Calculated properties

Formula & Space group & System & Theory & Remark & Result & measured \\
\hline
orthorhombic LaBiZnO$_4$ & #19 & non-spin-polarized & r2SCAN+rVV10 & - & theoretical density 7.44 g/cm^3; atomisation energy per atom 5.11 eV per atom & - \\
AlHf2O3 & P-1 & - & r2SCAN & - & theoretical density 9.11 g/cm^3 & - \\
monoclinic TiTa$_2$O$_7$ & #14 & - & r2SCAN+rVV10 & - & ΔH$_f$ -3.2 eV per atom & - \\
triclinic Cu$_5$Te$_2$F & #1 & - & r2SCAN+rVV10 & - & magnetic moment 0.0 μB/atom & - \\
orthorhombic GaS$_2$ & #41 & - & r2SCAN+rVV10 & - & average volume per atom 22 Å3/atom & - \\
cubic NiPd$_2$Zn & #225 & - & r2SCAN & - & largest local moment 0.88 μ_B; magnetization 0.00 T; absolute DOS spin polarization at E$_F$ 0.00 %; min(E$_{non}$-FM) − E$_{FM}$ -5 meV per magnetic atom & - \\
SrHfS4 & P21 & - & HSE06 & - & computed E$_g$ (direct) 2.31 eV & - \\
monoclinic BaGa$_4$C$_5$ & #11 & - & r2SCAN+rVV10 & - & average volume per atom 16 Å3/atom & - \\
monoclinic K$_3$CoTa$_4$Si$_2$O$_{17}$ & #12 & - & HSE06 & - & computed band gap 3.6 eV & - \\
weberite-type Ag2NiCrF7 & Imma & (011) surface & r2SCAN+U & may be polar & surface energy γ 0.8 J m-2 & - \\
tetragonal MnTi$_2$O$_6$ & #136 & - & harmonic phonons (r2SCAN, with PBEsol+U's Born charges) & - & minimum optical phonon frequency at q = 0 (r2SCAN, imaginary given as negative) 46 cm⁻¹; max. phonon frequency at q = 0 (r2SCAN, without NAC) 806 cm⁻¹; lowest r2SCAN phonon frequency at zone-boundary points q = G/2 (negative if imaginary) 36 cm⁻¹; r2SCAN most negative phonon frequency (0 if no imaginary modes) 0 cm⁻¹; upper limit of the r2SCAN phonon spectrum 806 cm⁻¹; mean phonon wavenumber at the r²SCAN level 396 cm⁻¹ & - \\
rock-salt PaP & - & - & r2SCAN & - & shear modulus 67.2 GPa; tensile modulus 173 GPa & - \\
ε-FeSi & #198 & - & the RPA on formation and cohesion (on r2SCAN's orbitals) & - & atomisation energy per atom within the random phase approximation (RPA) 4.63 eV per atom; RPA formation energy -0.29 eV per atom & formation enthalpy -80.33 kJ/mol (298 K) \\
orthorhombic CrMoO$_4$ & #65 & - & r2SCAN+U & - & computed band gap 0.2 eV & - \\
trigonal Sr$_2$ZnTl$_2$Sn & #156 & reaction: uptake_N2 & the RPA on a reaction (on r2SCAN's orbitals, with some energies from r2SCAN) & from its rivals & −ΔE$_{RPA}$ for N$_2$ uptake 0.92 eV per molecule & - \\
orthorhombic FeBr$_2$ & #62 & - & r2SCAN+U+rVV10 & - & E(lowest non-altermagnetic order) − E(lowest altermagnetic order) 2.2 meV per magnetic atom & - \\
triclinic PtSc$_2$S$_4$ & #2 & - & r2SCAN+rVV10 & - & theoretical density 4.83 g/cm^3; decomposition energy (negative if stable) 68 meV atom⁻¹; atomisation energy per atom 5.50 eV per atom & - \\
CoWO6C & P2_1/c, #14 & - & r2SCAN+U+rVV10 & - & ΔH$_f$ -1.8 eV per atom & - \\
MnThN3 & Pm-3m & - & PBEsol & - & B$_0$ 257 GPa & - \\
orthorhombic Cr$_2$Se$_2$S & #33 & - & r2SCAN+rVV10 fit to orders & - & magnon bandwidth W from a fit to the energies of magnetic configurations 116 meV; θ$_{CW}$ (fit to energies of magnetic configurations) 477 K; Curie temperature T$_C$ in the mean-field approximation (energy-mapping method) 477 K; spin wave stiffness coefficient from exchange constants fitted to spin configurations 230 meV Å² & - \\
rhombohedral Sn$_2$TeS$_2$ & #166 & - & rev-vdW-DF2 & - & average volume per atom 26 Å3/atom & - \\
monoclinic Co$_3$ZrO$_5$ & #11 & - & r2SCAN+U & - & theoretical density 6.27 g/cm^3; decomposition energy (negative if stable) 79 meV atom⁻¹ & - \\
tetragonal Zn$_3$FeO$_4$ & #115 & - & r2SCAN+U & - & computed E$_g$ (direct) 0.28 eV & - \\
monoclinic HfTa$_2$O$_7$ & #15 & - & r2SCAN+rVV10 & - & ΔH$_f$ -3.3 eV per atom & - \\
tetragonal YbMg$_{11}$Ni$_4$O$_{16}$ & #139 & - & r2SCAN & - & theoretical density 5.06 g/cm^3; decomposition energy (negative if stable) 64 meV atom⁻¹; atomisation energy per atom 5.17 eV per atom; density of states at the Fermi energy 0.26 per eV per atom & - \\
trigonal CuIn$_3$Te$_5$ & #156 & - & r2SCAN+rVV10 & - & ΔH$_f$ -0.4 eV per atom & - \\
hexagonal HfO(CO$_3$) & #187 & - & r2SCAN+rVV10 & - & average volume per atom 13 Å3/atom & - \\
tetragonal Fe$_6$Al$_9$Ge & #99 & - & r2SCAN & - & average volume per atom 12 Å3/atom & - \\
Sr2CaSbN & P4/mmm & - & r2SCAN & - & magnetic moment 0.0 μB/atom & - \\
trigonal CrPoI & #164 & - & r2SCAN+rVV10 & - & ΔH$_f$ -0.4 eV per atom & - \\
tetragonal NiPd$_2$Cu & #139 & - & r2SCAN & - & ΔH$_f$ 0.0 eV per atom & - \\
tetragonal Mn$_2$IrPd$_4$Zn$_5$ & #123 & - & r2SCAN & - & average volume per atom 14 Å3/atom & - \\